zero-bias MIM junction of FE Hf0.5Zr0.5O2(001) (Pca2_1) with W(110) on both sides, 8-cation-layer ordered-alloy film, bcc-W electrodes strained to the film lattice, monodomain, sharp interfaces, P relative to cubic fluorite, topmost cation layer fully substituted with Al, 1/2 O vacancies at the top interface per cation in that layer, P pointing away from the top electrode | RPBE on r²SCAN+rVV10 geometries (remark: not checked against measurements) | change in conduction band offset at the top electrode relative to the stoichiometric interface 0.86 eV
shorted FeCAP made of (001)-oriented Pca21 Hf0.5Zr0.5O2 and (111)-oriented, titanium-terminated TiN electrodes, 8 cation planes thick, ordered alloy, rock-salt TiN strained to fit the film, single domain, polarization counted from cubic fluorite, with Si in place of all the outermost cations at its top interface, polarized toward the top interface | RPBE on r²SCAN+rVV10 geometries (remark: not checked against measurements; an interface reacted; the reference film became distorted at an interface) | change in conduction band offset at the top electrode relative to the stoichiometric interface 0.03 eV
zero-bias MIM junction of FE HfO2(001) (Pca2_1) with Mo(110) on both sides, 8 cation planes thick, bcc Mo strained to fit the film, abrupt single-domain model, polarization counted from cubic fluorite, with 1/2 N added for each outermost cation at its top interface, polarized away from the top interface | LDA on r²SCAN+rVV10 geometries (remark: not checked against measurements) | change in conduction band offset at the top electrode relative to the stoichiometric interface 0.00 eV
a shorted capacitor of polar (Pca21) Hf0.5Zr0.5O2 (111) between Pt(111) electrodes, 6 cation planes thick, ordered alloy, fcc Pt strained to fit the film, abrupt single-domain model, polarization counted from cubic fluorite, with Nb in place of all the outermost cations and 1/2 O added for each outermost cation at its top interface, polarized away from the top interface | LDA on r²SCAN+rVV10 geometries (remark: not checked against measurements; an electrode reconstructed; an electrode reconstructed in the reference capacitor) | change in conduction band offset at the top electrode relative to the stoichiometric interface -0.36 eV
wurtzite-type AlN(0001) capacitor with Ti-terminated TiN(111) electrodes at zero bias, 8 cation planes thick, rock-salt TiN strained to fit the film, abrupt single-domain model, with 1/3 N added for each outermost cation at its top interface, polarized away from the top interface | PBEsol on r²SCAN+rVV10 geometries (remark: not checked against measurements; sensitive to spin in the reference capacitor) | change in conduction band offset at the top electrode relative to the stoichiometric interface 0.71 eV
polar o-phase (Pca21) Hf0.5Zr0.5O2 (111) layer between two grounded Ir (111) contacts, 6 cation planes thick, ordered alloy, fcc Ir strained to fit the film, abrupt single-domain model, polarization counted from cubic fluorite, with 1/2 O added for each outermost cation at its top interface, polarized toward the top interface | RPBE on r²SCAN+rVV10 geometries (remark: not checked against measurements) | change in conduction band offset at the top electrode relative to the stoichiometric interface 0.31 eV
shorted FeCAP made of (001)-oriented Pca21 Hf0.5Zr0.5O2 and (100)-oriented, oxygen-terminated RuO2 electrodes, 8 cation planes thick, ordered alloy, rutile RuO2 strained to fit the film, abrupt single-domain model, polarization counted from cubic fluorite, with 1 O added for each outermost cation at its top interface, polarized toward the top interface | TASK on r²SCAN+rVV10 geometries (remark: not checked against measurements; carriers spilled into the film in r2SCAN+rVV10, so barriers and fields reflect a pinned band edge, not the interface; sensitive to spin in the reference capacitor; the reference film became distorted at an interface) | change in conduction band offset at the top electrode relative to the stoichiometric interface 3.34 eV
a shorted capacitor of polar (Pca21) Hf0.5Zr0.5O2 (001) between Ta-ended TaN(111) electrodes, 8 cation planes thick, ordered alloy, rock-salt TaN strained to fit the film, abrupt single-domain model, polarization counted from cubic fluorite, with 1/2 O removed and 1/2 N added for each outermost cation at its top interface, polarized toward the top interface | RPBE on r²SCAN+rVV10 geometries (remark: not checked against measurements; an electrode reconstructed; a band edge is near the Fermi level in r2SCAN+rVV10, so carriers may spill into the film; electrons in the film probably pin an interface's barrier; an electrode reconstructed in the reference capacitor) | change in conduction band offset at the top electrode relative to the stoichiometric interface -1.51 eV
zero-bias MIM junction of FE ZrO2(001) (Pca2_1) with W(110) on both sides, 8 cation planes thick, bcc W strained to fit the film, abrupt single-domain model, polarization counted from cubic fluorite, with 1/2 N added for each outermost cation at its top interface, polarized toward the top interface | PBEsol on r²SCAN+rVV10 geometries (remark: not checked against measurements) | change in conduction band offset at the top electrode relative to the stoichiometric interface -0.41 eV
polar orthorhombic Hf0.5Zr0.5O2(001) thin film (space group Pca2_1) with silicon-terminated CoSi2(001) top and bottom electrodes shorted together, 8 cation planes thick, ordered alloy, fluorite-type CoSi2 strained to fit the film, abrupt single-domain model, polarization counted from cubic fluorite, with 1/2 F added for each outermost cation at its top interface, polarized away from the top interface | TASK on r²SCAN+rVV10 geometries (remark: not checked against measurements; the electrode is strained by up to 5.1%; an electrode reconstructed) | change in conduction band offset at the top electrode relative to the stoichiometric interface 0.06 eV
polar o-phase (Pca21) Hf0.5Zr0.5O2 (111) layer between two grounded Rh (111) contacts, 6 cation planes thick, ordered alloy, fcc Rh strained to fit the film, abrupt single-domain model, polarization counted from cubic fluorite, with 1/2 O removed and 1/2 N added for each outermost cation at its top interface, polarized toward the top interface | TASK on r²SCAN+rVV10 geometries (remark: not checked against measurements) | change in conduction band offset at the top electrode relative to the stoichiometric interface -0.50 eV
a shorted capacitor of polar (Pca21) HfO2 (001) between Ti-ended TiN(111) electrodes, 8 cation planes thick, rock-salt TiN strained to fit the film, abrupt single-domain model, polarization counted from cubic fluorite, with 1/2 O removed and 1/2 F added for each outermost cation at its top interface, polarized toward the top interface | LDA on r²SCAN+rVV10 geometries (remark: not checked against measurements) | change in conduction band offset at the top electrode relative to the stoichiometric interface -0.25 eV
wurtzite-type Al0.67Sc0.33N(0001) capacitor with Ti-terminated TiN(111) electrodes at zero bias, 8 cation planes thick, ordered alloy with zigzag chains of the rarer cation, rock-salt TiN strained to fit the film, abrupt single-domain model, with Hf in place of all the outermost cations at its top interface, polarized away from the top interface | r²SCAN+rVV10 (remark: not checked against measurements; the electrode is strained by up to 5.6%) | change in conduction band offset at the top electrode relative to the stoichiometric interface 0.04 eV
zero-bias MIM junction of FE HfO2(111) (Pca2_1) with Ru(0001) on both sides, 6 cation planes thick, hcp Ru strained to fit the film, abrupt single-domain model, polarization counted from cubic fluorite, with 1/2 F added for each outermost cation at its top interface, polarized toward the top interface | r²SCAN+rVV10 (remark: not checked against measurements) | change in conduction band offset at the top electrode relative to the stoichiometric interface -0.06 eV